Computed values

DFT (r2SCAN) gives RbO3 (rubidium ozonide) (P2_1/c) an electron effective mass of 18.00 m₀.
DFT (r2SCAN) gives MnZrS3 (P2_1/m) an electron effective mass of 0.87 m₀.
r²SCAN+U+rVV10 predicts that TlMgVCl6 (C2/c) has an electron effective mass of 3.90 m₀.
r²SCAN+rVV10 predicts that C22H16O (P-1) has an electron effective mass of 26.00 m₀.